Calculated properties

KRb₅Ag₂Br₄ (space group C2/m)
functional: HSE06 hybrid DFT
computed smallest direct gap: 2.310 eV
shear modulus (Hill average): 5.47 GPa
Young's modulus (Hill average): 13.88 GPa
Poisson's ratio (Hill average): 0.269
longitudinal speed of sound in a polycrystal: 2.348 km/s
transverse speed of sound in a polycrystal: 1.321 km/s

BaSrCl₄ (space group P4/mmm), (110)-plane biaxial strain: +2.4%
functional: DFT-LDA
mean electron effective mass: 0.43 m_e

Zn₃SnPb₂As₃Sb₃ (space group Cm)
functional: DFT (PBEsol)
remark: without LO-TO splitting
highest zone-center phonon frequency: 217 cm-1

V2Mn4GeSi (space group P4/mmm)
functional: HSE06 hybrid DFT
bulk modulus: 262 GPa

ScZr₂As (space group Cmcm)
functional: OFR2
volume: 21 Å³/atom

GaB5P6 (space group P3m1), +3% biaxial strain in the (10-10) plane, other dimensions held
functional: r2SCAN meta-GGA
mean distance to the nearest neighbour: 2.034 Å
shortest distance from B to its first shell of neighbours: 2.014 Å
longest distance from B to its first shell of neighbours: 2.048 Å

tI16-B₂CO
functional: r2SCAN meta-GGA
formation energy: -1.0 eV/atom

ZnTiO₃ (space group I4/mcm)
functional: GLLB-SC
computed smallest direct gap: 3.379 eV
measured: ZnTiO3 (R-3): band gap 3.06 eV

Al₅InSb₂As₄ (space group P3m1)
functional: PET-OMat-S+D3(BJ) (machine-learned potential)
lowest optical phonon at the zone centre (negative if imaginary): 30.30 cm⁻¹

Mo₃TiSe₄Te₄ (space group Pm)
functional: rev-vdW-DF2
formation energy: -0.5 eV/atom

ZrTi₂MoZn₂ (space group Cmmm), +1.5% [001] uniaxial strain
functional: r2SCAN meta-GGA
longest distance from Zr to its first shell of neighbours: 3.347 Å
mean transverse strain: -0.622 %

C₁₉H₁₄F₆N₂ (space group P-1), external pressure of 1 GPa
functional: HSE06+D3
longest distance from C to its first shell of neighbours: 1.507 Å
change in volume: -7.261 %

TaV₂ (space group Fd-3m), in the TaMo₂ lattice
functional: DFT-LDA
density of states within about 0.2 eV of the Fermi level: 1.923 states/eV per atom

CsCrSe₂ (space group R-3m)
functional: r2SCAN meta-GGA
hole mass (harmonic mean over directions): 0.861 m_e
largest spin moment on one atom: 2.979 μB

Na₂CO₃ (space group P6₃/mmc)
functional: HSE06 hybrid DFT
computed smallest direct gap: 4.985 eV

Dy3Li3Si2Ge (space group P-62m)
functional: HSE06 hybrid DFT
density of states within about 0.2 eV of the Fermi level: 0.061 states/eV per atom
spin polarisation near the Fermi level: 22.18 %
largest spin moment on one atom: 5.043 μB

VS₂ (space group P6₃/mmc), in the NbS₂ lattice
functional: DFT-LDA
density of states within about 0.4 eV of the Fermi level: 0.711 states/eV per atom
spin polarisation near the Fermi level: 5.66 %
largest spin moment on one atom: 0.720 μB

SrAg3 (space group R-3m)
functional: HSE06 hybrid DFT
volume: 26 Å³/atom

PbGeO4 (space group Cmmm)
functional: SevenNet-0 (machine-learned potential)
remark: without LO-TO splitting
highest zone-center phonon frequency: 668 cm-1

CrFe₅Al₄ (space group P4/mmm)
functional: MACE-MPA-0 (machine-learned potential)
bulk modulus: 141 GPa

Rh₅GaP (space group P4/mmm)
functional: PBEsol+DMFT
largest lasting moment of a d shell in the paramagnet: 0.122 μB
largest instantaneous moment of a d shell: 1.249 μB
mass enhancement of the quasiparticles: 1.164

Pb₂SeS₃ (space group Pmc2₁)
functional: HSE06 hybrid DFT
density: 6.659 g/cm³
mean distance to the nearest neighbour: 2.453 Å
lattice constant a: 7.624 Å
lattice constant b: 6.220 Å
lattice constant c: 6.201 Å

Zr₂TiAg₃ (space group P4/mmm)
functional: r2SCAN meta-GGA
formation energy: 0.0 eV/atom

MgPb₃TeS₂Se (space group P1), external pressure of 1 GPa
functional: DFT (PBEsol)
volume: 26 Å³/atom

AlCrRh₄Ga₂ (space group P4/mmm)
functional: r2SCAN meta-GGA
computed band gap: 0.0 eV

Mg2Y3Ga (space group P-3m1)
functional: SevenNet-l3i5 (machine-learned potential)
lowest optical phonon at the zone centre (negative if imaginary): 66.77 cm⁻¹

SiC (space group P3m1)
functional: optB88-vdW
mean electron effective mass: 0.36 m_e
measured: SiC (phase not stated): electron mass 0.6 m_e

Sr₄HgPb₂ (space group R-3m)
functional: HSE06 hybrid DFT
computed smallest direct gap: 0.506 eV

PbCd₃S₄ (space group Pm), (001)-plane biaxial strain: +0.75%
functional: HSE06 hybrid DFT
computed band gap: 1.7 eV

PuIn₂ (space group Fd-3m)
functional: DFT-LDA
volume: 24 Å³/atom

RhAsS (space group Pmn21)
functional: RPA@r2SCAN
formation energy: -0.7 eV/atom

Mo₅Rh₃Ni₂ (space group Cm), external pressure of 10 GPa
functional: DFT (PBEsol)
volume: 13 Å³/atom